First-principles data

formula & system & method & remark & preferred charge state in the p-type limit (Fermi level at the GaN VBM) [e] & thermodynamically stable charge state at E$_F$ = E$_{CBM}$ in GaN [e] \\
\hline
nitrogen dangling bond with three Ga neighbours plus an added F atom, near the interface of an Al$_2$O$_3$ on GaN(0001) stack & interface 2 (Al$_2$O$_3$ on N-polar GaN(000-1)), 1.2 Å into the GaN & TASK & one site in one model; shallow levels aren't counted; a lower structure may be missing; the passivant doesn't stay bonded at the defect; the defect moves or rebonds away from this site; its depth differs with its charge & 0.00 & -2 \\
nitrogen vacancy near the interface of (0001)-oriented GaN with Al$_2$SiO$_5$ & interface 1 (Al$_2$SiO$_5$ on Ga-polar GaN(0001)), 1.5 Å into the GaN & TASK & one site in one model; shallow levels aren't counted; the defect moves or rebonds away from this site; includes a wider rearrangement of the stack & 3 & -1 \\
V_N near the SiO$_2$/GaN interface on the polar faces of GaN & interface 1 (SiO$_2$ on Ga-polar GaN(0001)), 3.9 Å into the GaN & TASK & one site in one model; shallow levels aren't counted & 3 & -1 \\
interstitial hydrogen near the interfaces of Si$_3$N$_4$ with the two polar faces of GaN & depth 5.0 Å in amorphous Si$_3$N$_4$ from interface 1 (Ga-polar (0001) GaN/a-Si$_3$N$_4$), q = +1: bonded to 1 N, q = -1: bonded to 1 Si & HISS & one site in one model; shallow levels aren't counted; its depth differs with its charge & 1 & -1 \\
oxygen vacancy near the interface of (0001)-oriented GaN with HfO$_2$ & interface 1, GaN (0001) (Ga face)/amorphous HfO$_2$, d = 0.8 Å into the HfO$_2$ & r2SCAN & one site in one model; shallow levels aren't counted; includes a wider rearrangement of the stack; a lower structure may be missing & 2 & 0.00 \\
Al vacancy near the interface of pseudomorphic Al$_{0.25}$Ga$_{0.75}$N on GaN(0001) & Ga-polar (0001) GaN/Al$_{0.25}$Ga$_{0.75}$N interface 1, 4.2 Å into the Al$_{0.25}$Ga$_{0.75}$N, site with 4 N bonds & TASK & one site in one model; shallow levels aren't counted; the defect moves or rebonds away from this site & 3 & -3 \\